Computed values

r²SCAN gives an O atom (bonded to 3 Ga; 3.85 Å from the defect) at an O vacancy with one H 2.1 Å away (charge -1; as H on metal; the missing O was bonded to 3 Ga; the metals nearest to the vacant site are Ga at 1.7 Å, In at 1.7 Å, Ga at 2.7 Å, Ga at 3.3 Å and Ga at 3.4 Å) in amorphous ternary oxide containing indium and gallium in a mole ratio of 1 to 1 (remark: such values missed their lab check; a learned potential made the glass; metals trap two of the electrons, and in HSE06 such forms are almost never as stable as charge +1; includes a lasting rearrangement of the glass) a C_Q(¹⁷O) of 5.30 MHz and an EFG asymmetry parameter η of 0.49.

r²SCAN gives an In atom (with a share of the trapped electrons; neighbours O at 2.10, 2.14 and 2.30 Å; nearest metal Zn at 2.93 Å; 1.77 Å from the defect) at an O vacancy (charge 0; the missing O was bonded to 1 In and 3 Zn; nearest metals In at 1.8 Å, Zn at 1.9 Å, Zn at 2.1 Å, Zn at 2.7 Å and Zn at 3.7 Å) in amorphous In-Ga-Zn-O (In:Ga:Zn = 5:1:6) (remark: not checked against measurements; a learned potential made the glass; with the core hole its sign may differ) an In 1s BE shift (initial state only) vs. mean In BE of the defect-free film of 0.54 eV and an initial-state In 1s core-level binding energy shift relative to the same atom in the defect-free structure of 0.00 eV.

HISS predicts that In on Hf's site next to interstitial H in monoclinic HfO2 (P21/c) (net spin 1 μB at charge +1 and 0 μB at charge 0) (remark: the host also self-traps holes; such values missed their lab check) has a vertical valence-band-to-defect transition energy, initial charge +1 of 2.50 eV.

transition-state theory on RPBE//r2SCAN+rVV10 gives the reaction N-H* + AlMe3 → N-AlMe2* + CH4 (first ligand exchange) on TiN(111), with a full layer of NH in the places of the next N (0.93 nm² cell) (remark: r2SCAN+rVV10 missed its lab check on barriers) a log10(rate/s⁻¹) per free site from the gas at 1 Torr, 100 °C of -15.6, a log10(rate/s⁻¹) per free site from the gas at 1 Torr, 200 °C of -12.7, a log10(rate/s⁻¹) per free site from the gas at 1 Torr, 300 °C of -10.8 and a log10(rate/s⁻¹) per free site from the gas at 1 Torr, 400 °C of -9.4.

r2SCAN on HSE06 geometries gives a vacancy on the oxygen sublattice in IGZO (InGaZnO4) (P2/m) (Ga and Zn ordered in rows, charge +1, spin 1/2, on the O site with 3 In and 1 Zn at a mean 2.12 Å, about Cs symmetry, nucleus: In with 5 O at 2.12 to 2.22 Å, 3.42 Å from the atom with the most spin, mean of 2 alike) (remark: this charge is never the stable one; the isotropic part lacks core polarization) an isotropic part of the ¹¹⁵In hyperfine interaction of 785 MHz and an axial component of the ¹¹⁵In hyperfine tensor, (A∥ − a_iso)/2 of 23.2 MHz.

RPBE on r2SCAN geometries predicts that Bi interstitial in a-Ta40W35Si25 (relaxed from the largest voids, site-averaged) (remark: the same calculation in r2SCAN missed its lab check; a learned potential made the glass; other atoms move most in some hops; the glass settled further at some sites; some hops don't start from their lowest state; single hops understate the barrier to diffusion) has a smallest single-jump activation barrier of 1.38 eV and a dissolution energy at the saddle point of the lowest-barrier hop, relative to bulk Bi of 4.70 eV.

PBEsol predicts that Co on Nb's site at the 1/2⟨111⟩ edge dislocation in niobium metal (Nb) (Im-3m) (dislocation with b = 1/2⟨111⟩ lying along ⟨112⟩ in the (110) slip plane, defect–image distance 8.0 Å along the line) (remark: the same calculation in r2SCAN missed its lab check in other metals) has a dislocation binding energy Eb (Eb > 0 means attraction) of 0.71 eV.

ωB97M(2) with measured sublimation enthalpies and rev-vdW-DF2's formation energy of the solid predicts that Co2(CO)8(g) + SiH2Cl2(g) → Co2Si(s) + 8 CO(g) + 2 HCl(g) (remark: the same calculation in ωB97M-V missed its lab check) has an enthalpy of reaction at 298 K of 8.47 eV.

r2SCAN+rVV10 with HSE06 band edges gives a rhodium-on-aluminum substitution in aluminum antimonide (AlSb) (F-43m) (remark: spin-orbit coupling matters here, and is left out; less sure for a partly filled d or f shell; a charge may not be stable) a (+2/+1) CTL above the VBM of 0.10 eV and a (+2/+1) CTL below the CBM of 1.65 eV.

r2SCAN+rVV10 gives the ligand transfer F* + SiHCl(CH3)2 → H* + SiFCl(CH3)2, which hands H to a top Si atom (originally bonded to 3 O and 1 F) on non-crystalline SiO2 with 4.1 F atoms per square nanometre (lateral cell area of 1.45 nm²) (remark: this method missed its lab check on barriers; one patch of a glass that a learned potential made; the surface is metastable, as it has a lower form) a barrier height measured from the adsorbed state of 1.85 eV, a TS energy relative to separated reactants of 1.36 eV, a reverse barrier from the adsorbed products of 1.80 eV and an overall barrier including desorption (largest rise from any state to a later one) of 1.85 eV.

HSE06 predicts that interstitial hydrogen near the interface between Al2O3 and Si(001) (0.5 Å into the amorphous Al2O3 from interface 1, the upper (001) face of Si against Al2O3, bonded to 1 O at charge +1, bonded to 1 Al at charge -1) (remark: one site in one model; its rebonding leaves an atom further out short of a bond) has a spin-only total magnetic moment of the supercell, charge state 0 of 1 μ_B, a nearest-neighbour distance of the H atom (H–Si), q = 0 of 1.483 angstrom, an IAO charge on the hydrogen atom (q = 0) of -0.13 e and a highest Hirshfeld atomic spin density, on Si, q = 0 of 0.51 μ_B.

ωB97M-V//ωB97X-D3(BJ) gives the reactant complex of the gas-phase oxidative addition Ir(hfac)(CO) + HCl → IrH(hfac)Cl(CO) (singlet; hfac: hexafluoroacetylacetonate) (remark: not checked against measurements) a H − H(separated reactants) at 298 K of -110.3 kJ mol⁻¹.

r2SCAN on r2SCAN+rVV10 geometries gives a freestanding ZrO2 membrane with (001) faces and 6 cation layers, derived from the monoclinic P21/c polymorph (2×1 cell, bare, 1 Si_Zr per 54 Å² cell, dopants in the second cation layer) (remark: not checked against measurements) a dissolution energy of SiO2 (α-cristobalite) with formation of monoclinic ZrO2 of 0.787 eV per Si and a change in vacuum-level discontinuity on dopant incorporation (surface near the dopants minus remote surface) of -0.25 eV.

r2SCAN on HSE06 geometries predicts that N on O's site next to N on O's site in cubic Y2O3 (Ia-3) (charge +1, spin 1/2, about C2 symmetry, nucleus: N with 1 N at 1.38 Å and 3 Y at 2.27 to 2.48 Å, part of the defect and with the most spin, mean of 2 alike) (remark: in a test radical the isotropic part was over 25% off the all-electron value) has a ¹⁴N isotropic hyperfine coupling constant of 25.4 MHz and a ¹⁴N dipolar HFCC A_dip (A∥ = A_iso + 2A_dip) of 21.9 MHz.

DD-r2SCAN gives fluorine in an interstitial position complexed with a tin-on-indium substitution in cubic indium sesquioxide (lowest-energy configuration for each charge state) (remark: not checked against measurements) a P_min (q = 0), lowest principal value of the elastic dipole tensor Pij (P > 0 for expansion) of 0.3 eV, a second-largest principal component of the elastic dipole tensor for charge state 0 (positive if the defect expands the lattice) of 5.4 eV and an elastic dipole tensor, max. principal value (q = 0, > 0 for expansion) of 7.0 eV.

HISS gives an O vacancy with added Cl near the interface of amorphous SiO2 on β-Ga2O3(-201) (1.0 Å into the β-Ga2O3 from interface 1) (remark: one site in one model; not checked against measurements) an Eb(Cl) at constant q = +1 (vs. free Cl atom, Eb > 0 means bound) of 4.39 eV, a binding energy (positive if bound) relative to a free Cl atom (Fermi level at the VBM of β-Ga2O3) of -0.30 eV, a binding energy (positive if bound) relative to a free Cl atom (Fermi level at mid-gap of β-Ga2O3) of 2.38 eV and a binding energy (positive if bound) relative to a free Cl atom (Fermi level at the CBM of β-Ga2O3) of 3.25 eV.

DD-PBE0 on HSE06 geometries predicts that a sulfur-on-oxygen substitution in cassiterite (stannic oxide) (charge +1, spin 1/2, about C2v symmetry, nucleus: Sn with 5 O at 1.96 to 2.10 Å and 1 S at 2.40 Å, 2.4 Å from the atom with the most spin, mean of 2 alike) (remark: this charge is never the stable one; the isotropic part lacks core polarization) has a Fermi contact term of the ¹¹⁹Sn hyperfine interaction of 130 MHz and an A_dip(¹¹⁹Sn) (A∥ = A_iso + 2A_dip) of 5.41 MHz.

transition-state theory with Eckart tunneling on PBE0-D3(BJ)//ωB97X-D3(BJ) predicts that the gas-phase silylation MoF5 + SiH2Cl2 → Mo(SiHCl2)F4 + HF (remark: not checked against measurements) has a log10 of the bimolecular rate constant in cm³/(molecule·s) at 100 °C (high-pressure limit) of -33.8, a log10 of the bimolecular rate constant in cm³/(molecule·s) at 200 °C (high-pressure limit) of -29.8, a log10 of the bimolecular rate constant in cm³/(molecule·s) at 300 °C (high-pressure limit) of -27.2 and a log10 of the bimolecular rate constant in cm³/(molecule·s) at 400 °C (high-pressure limit) of -25.3.

PBEsol ΔSCF on r2SCAN+rVV10 geometries predicts that a surface O atom (bonded to H and Al, and to Hf of the adsorbate; donating an H bond to O; 0.1 Å above the adsorbate-free surface's top heavy atom) beside reacted Hf(NMe2)4 (turned into C8H26HfN4 (with H2 from the slab, on O)) on AlN(0001) with 75% OH and 25% H2O on the top-layer Al sites (adsorbed at an areal density of 1.00/nm²) (remark: its lab check passed, but had no case like this; the slab has an unscreened polarization field; the surface is metastable, as it has a lower form; the slab's own field lowers the top's lines by roughly 0.55 eV against the substrate's; other products may be lower) has an O 1s core-level binding energy (CLBE, from the surface's pre-adsorption vacuum level, aligned to one measured peak) of 536.88 eV.

r2SCAN+rVV10 gives t-phase (P42/nmc) HfO2 with Al and Y dopants on 3.12% and 3.12% of the cation sites and compensating vacancies on 1.56% of the O sublattice (zero pressure, one Hf30AlYO63 SQS) (remark: not checked against measurements; the tetragonal cell is distorted, and is tetragonal only on average) a Hill bulk modulus, BH of 182 GPa and a GH of 63 GPa.

r2SCAN+rVV10 gives single Cd atom on free-standing monolayer 1H-WS2 with a V_WS3 vacancy complex (one W and three neighbouring S, cut from the upper face) (at the saddle point for penetration through the sheet) a height above the mid-plane of the sheet of -0.61 angstrom, an electrons lost by Cd according to Bader charge analysis of 0.57 e, a Hirshfeld spin moment of Cd of 0.00 μ_B, a total magnetization of 0.0 μ_B, a minimum Cd–S separation of 2.43 angstrom and a minimum Cd–W separation of 2.87 angstrom.

PBE0-D3(BJ)//ωB97X-D3(BJ) predicts that the gas-phase protolysis SiH3N(CH3)2 + (CH3)3CNH2 → SiH2(N(CH3)2)(NHC(CH3)3) + H2 (remark: the same calculation in ωB97M-V missed its lab check on activation energies) has an enthalpy barrier at 298 K with respect to the free reactants on the singlet potential energy surface of 119.3 kJ mol⁻¹.

r²SCAN gives an In atom (with a share of the trapped electrons; neighbours O at 2.11, 2.16, 2.27 and 2.48 Å; nearest metal In at 2.82 Å; 3.01 Å from the defect) at an O vacancy (charge 0; the missing O was bonded to 2 In, 1 Ga and 1 Zn; nearest metals Ga at 2.2 Å, Zn at 2.2 Å, In at 2.3 Å, In at 2.6 Å and In at 3.0 Å) in amorphous In-Ga-Zn oxide (In:Ga:Zn = 2:1:1) (remark: such values missed their lab check, which had only other elements; a learned potential made the glass; includes a lasting rearrangement of the glass) a ¹¹⁵In quadrupolar coupling constant C_Q of -366 MHz and an EFG asymmetry parameter η of 0.65.

rev-vdW-DF2 predicts that an ordered monolayer of the sulfonic acid C8H18O3S (R-SO3H → RSO3* + ½ H2, R = octyl) on bare Pt(111) (3.75 molecules per nm², 1 per cell) has a number of gauche dihedrals in the tail chains of 0 per cell, a mean molecule–substrate bond count of 2 per molecule and an average length of the bonds between the molecule's oxygen and surface platinum of 2.15 angstrom.

r²SCAN gives hafnium disilicide (HfSi2) (Cmcm) (C49-type, c < a < b, shear on the (010) plane in the [100] direction, all other stresses relaxed) a lowest phonon frequency at 17.5% shear strain (small-supercell wavevectors, translational modes excluded, negative if imaginary) of 1.84 THz.

HSE06 gives an O vacancy with added S near the interface of amorphous La2O3 on amorphous SiO2 (0.5 Å into the amorphous La2O3 from interface 1) (remark: one site in one model; shallow levels aren't counted; includes a wider rearrangement of the stack; its depth differs with its charge) a lowest-formation-energy charge state with the Fermi level at the valence band edge of amorphous La2O3 of 2 e and a stable charge state with the Fermi level at the conduction band minimum of a-La2O3 of -2 e.

harmonic transition-state theory on r2SCAN+rVV10//rev-vdW-DF2 predicts that the reaction Ta((CH3)3CN)(N(CH3)2)* → Ta(N(CH3)2)* + (CH3)3CN* on Al-terminated Al3Ta(110) precovered with 17.2 Al per nm² (simulation cell of 1.4 nm² in the surface plane) (remark: the same calculation in rev-vdW-DF2 missed its lab check on clean surfaces' barriers; the surface itself rearranges; the barrier may be too high, as the path starts above the reactants' lowest state; the saddle has no imaginary mode on a rigid slab; a lower path, on which other bonds change too, may exist) has a log10 of the forward rate coefficient in s⁻¹ at 200 °C of 1.7, a log10 of the forward rate coefficient in s⁻¹ at 300 °C of 3.6 and a log10 of the forward rate coefficient in s⁻¹ at 400 °C of 4.9.

RPBE//rev-vdW-DF2 predicts that Zn(C2H5)2 adsorbed on Ru(0001) precovered with 1.3 hfac per nm² (1.59 nm² cell, hfac: hexafluoroacetylacetonate) (remark: the same calculation in rev-vdW-DF2 missed its lab check on clean surfaces; an adsorbed state may be short-lived; it may split as it lands) has an adsorption energy E_ads (negative = bound) of 0.32 eV.

HSE06 on r2SCAN+rVV10 geometries predicts that Nb/N co-doped ZrO2 (antipolar o-phase, Pbca, 6.25% Nb on cation sites, 3.12% N on anion sites) (zero pressure, one Zr30Nb2O62N2 SQS) (remark: not checked against measurements) has an energy of the highest filled state with respect to the polar Pca2_1 phase's, with the anions as the alignment reference of 0.18 eV and a CBM relative to the polar Pca21 phase's CBM, anion-aligned of -0.09 eV.

DD-RSH-CAM gives a phosphorus-on-yttrium substitution in YAG (yttrium aluminum garnet) (Ia-3d) a lowest stable charge state q of -2 e.

binary-encounter-Bethe (BEB) theory on G0W0 levels//ωB97X-D3(BJ) gives gaseous GeMe3 (name: trimethylgermanium) (remark: not checked against measurements) a total EI cross section (50 eV) of 13.6 Å², a total EI cross section (70 eV) of 13.9 Å², a total EI cross section (100 eV) of 13.2 Å², a total EI cross section (200 eV) of 10.0 Å², a total EI cross section (500 eV) of 5.68 Å² and a total EI cross section (1000 eV) of 3.39 Å².

PBEsol ΔSCF on r2SCAN+rVV10 geometries gives an F atom (bonded to Ge of the surface; F-surface Ge 1.74 Å) of reacted ClF3 (split into ClF (with no bond to the surface) and 2 × F (on Ge)) on Ge(100)-(2×1) with every dimer capped by one OH and one H, the OH groups aligned on one side of the row (adsorbed at an areal density of 0.78/nm²) (remark: not checked against measurements; other products may be lower) an EB(F 1s) minus mean EB of the 3 F bonded to Cl in gaseous ClF3 of -4.35 eV.